1. Si: the Si(001) surface with 1 C, 1 Si, 1 Sn and 2 H added, structure fd0b9c: PBEsol energy relative to the starting structure -1.64 eV